Calculated properties

AgScTe2 (R3m), temperature: 900, bands: hse06, carriers: electrons, doping: 19
functional: strained cells' levels (r2SCAN, without spin-orbit coupling)
deformation potential Ξ of the conduction band: 1.5 eV

KInBiSb2P (#62)
functional: DFT (r2SCAN)
volume per atom: 32.9 A^3/atom

Nb2CH (#166), spin-orbit: if heavy
functional: r2SCAN with the coupling to phonons
γ (r2SCAN, with SOC correction if any): 5.40 mJ/(mol K²)

Ca3YGe2SbTeO14 (Pmna)
functional: hybrid DFT (HSE06)
volume per atom: 11.8 A^3/atom

rubidium nickel fluoride RbNi2F6 (#227)
functional: DFT (r2SCAN)
plasma energy (minimum over polarisation directions): 1.63 eV
second-highest principal plasma energy divided by the highest: 1
solar absorptivity of a planar surface: 71 %
visible light transmittance of a film 200 nm thick: 85 %
−ε′/ε″ (555 nm): 0.00
power reflection coefficient at 555 nm: 1 %

CdSb2S4 (#12)
functional: r2SCAN+rVV10
volume per atom: 26.9 A^3/atom

copper nickel oxide Cu3NiO4 (#12), temperature: 300
functional: hybrid DFT (HSE06)
remark: without scattering by spins, k-mesh untested
maximum directional lattice thermal conductivity κ_lat at T = 300 K (BTE with HSE06 force constants): 83.41 W/m·K
average isotopically pure lattice thermal conductivity at 300 K (BTE, HSE06): 67.70 W/m·K
300 K lattice thermal conductivity (LTC) along a from the Peierls–Boltzmann equation using HSE06: 64.14 W/m·K
HSE06 phonon thermal conductivity in the b direction at 300 K from Boltzmann transport theory: 83.41 W/m·K
HSE06 lattice thermal conductivity κ_lat in the c direction at 300 K from the phonon Boltzmann equation: 47.92 W/m·K

magnesium zinc nickel oxide MgZnNiO3 (#156)
functional: DFT (r2SCAN)
remark: the magnetic order is undecided
maximum on-site magnetic moment: 1.64 Bohr magnetons
magnetisation μ_0M: 0.00 T
energy advantage of parallel spin alignment over the best alternative arrangement: 0.0 meV per magnetic atom

LuCo2Si2 (I4/mmm)
functional: DFT (r2SCAN)
ρ(300 K) for 8 nm × 8 nm wire from r2SCAN: 18.0 micro-ohm cm

RbNa2PO4 (#33)
functional: DFT (r2SCAN)
calculated bandgap energy: 5.11 eV

CuCoO2 delafossite, temperature: 300, mass of: Co, mass: 192.2
functional: Boltzmann equation in r2SCAN, with Co's mass set to 192.2
orientation-averaged phonon thermal conductivity at 300 K from the Boltzmann transport equation using r²SCAN and a modified mass for one element: 85.18 W/m·K
phonon thermal conductivity κ_ph in the highest-κ direction at 300 K, from the Boltzmann equation with r2SCAN and a modified mass for one element: 93.17 W/m·K
minimum over directions of the lattice thermal conductivity κ_l at 300 K from r2SCAN Boltzmann transport with mass substitution on one element: 69.21 W/m·K
κ_L,max/κ_L,min at 300 K (r²SCAN, BTE, mass of one element modified): 1.35
mean phonon thermal conductivity of the isotopically pure crystal at 300 K from the Boltzmann transport equation in r2SCAN, with the mass of one element altered: 86.47 W/m·K
mean relative phonon linewidth at 300 K (BTE, r2SCAN, one element's mass changed): 0.78 %

magnesium nickel oxide Mg2Ni3O8 (#12)
functional: strained cells' levels (r2SCAN, without spin-orbit coupling)
deformation potential E_def of the valence band: 0.8 eV

strontium aluminum rhodium oxide Sr2AlRhO6 (#225)
functional: DFT-PBEsol
E_f: -2.28 eV atom⁻¹

CoMn5S4 (Pm)
functional: r2SCAN with the gap of HSE06, with independent particles
k_film(193 nm): 1.51
refractive index n of the film at 193 nm: 2.21

calcium antimonide Ca2Sb (#139)
functional: DFT (r2SCAN)
total magnetic moment per atom: 0.00 Bohr magnetons per atom

dysprosium zinc titanium oxide Dy2ZnTiO6 (#6)
functional: DFT (r2SCAN)
E_f: -3.27 eV atom⁻¹

Mg2TaN2 (P63/mmc)
functional: r2SCAN+rVV10
crystallographic density D_x: 6.88 g/cm^3
decomposition energy ΔE_d (compound minus competing phases): 99 meV/atom
cohesive energy: 5.36 eV atom⁻¹
Fermi-level density of states: 0.26 per eV per atom

copper aluminum titanium sulfide Cu4Al7TiS16 (#166)
functional: DFT (r2SCAN)
crystallographic density D_x: 3.41 g/cm^3
cohesive energy: 4.33 eV atom⁻¹
Fermi-level density of states: 0.483 per eV per atom

cesium niobium indium phosphide Cs4NbInP4 (#23), temperature: 900, bands: hse06, carriers: holes, doping: 19
functional: strained cells' levels (r2SCAN, without spin-orbit coupling)
deformation potential E_def of the valence band: 1.1 eV

PrNi2B2C (#139)
functional: r2SCAN, with independent particles
k_film(365 nm): 2.30
refractive index n of the film at 365 nm: 1.84

Cu2MgO4 (Pbcm)
functional: DFT (r2SCAN)
calculated minimum direct band gap: 0.83 eV

cesium copper oxide Cs3Cu5O4 (#12), temperature: 300
functional: Boltzmann equation in PET-MAD, on a structure that the potential relaxed and DFT didn't
off-diagonal fraction κ_OD/κ_L at 300 K (phonon Boltzmann transport, MLFF): 46.35 %
fractional four-phonon scattering rate Γ_4/Γ_tot of heat-carrying phonons at 300 K from the Boltzmann transport equation (BTE) using an ML interatomic potential: 20.9 %
Λ_50 at 300 K (phonon BTE, MLIP): 1.2 nm
300 K lattice thermal conductivity (LTC) along a from the Peierls–Boltzmann equation using a machine-learned potential: 0.25 W/m·K
lattice thermal conductivity along the b axis at 300 K from the Boltzmann transport equation with a machine-learning potential: 0.36 W/m·K
lattice thermal conductivity κ_L in the c direction at 300 K from the phonon BTE with a machine learning interatomic potential: 0.50 W/m·K

orthorhombic CaTiO3 (Pnma)
functional: r2SCANh
calculated bandgap energy: 3.68 eV
experimental value: band gap 3.5 eV (approximate value)

Ge11Si3Se20S8 (#16)
functional: an optimally tuned hybrid (PBE-based)
tuned short-range exact-exchange mixing parameter: 29.5 %
quadratic spread of the Wannier function used to tune the functional: 2.16 Å²

calcium gold phosphide Ca2AuP (#11), temperature: 300
functional: DFT (r2SCAN)
lattice thermal conductivity along the c axis at 300 K (BTE, r2SCAN): 2.31 W/m·K

TiTeSe2O8 (#15)
functional: r2SCAN+rVV10
K_0: 30 GPa

hafnium tin selenide HfSnSe4 (#164)
functional: HSE06+D3
calculated bandgap energy: 0.86 eV

scandium tantalum carbide ScTa3C4 (#221)
functional: Meep, on r2SCAN
dense-line contrast of the mask: 95.7 %
mask ΔBF between two pitches: 5.9 nm

WSbI (P63mc)
functional: r2SCAN+rVV10
crystallographic density D_x: 9.43 g/cm^3
decomposition energy ΔE_d (compound minus competing phases): 580 meV/atom
cohesive energy: 3.80 eV atom⁻¹

ordered Cs0.5Rb1.5MgI4 (#6)
functional: hybrid DFT (HSE06)
calculated bandgap energy: 4.58 eV

scandium cobalt boride ScCoB4 (#55)
functional: DFT-PBEsol
Allen–Dynes logarithmic average frequency: 47.2 meV
clean-limit London penetration depth: 79 nm
clean-limit coherence length: 1105 nm
λ⟨ω²⟩: 1231 meV²

Tl2AgBrCl2 (#65)
functional: r2SCAN with the gap of HSE06, with independent particles
k_film(193 nm): 1.37
refractive index n of the film at 193 nm: 2.00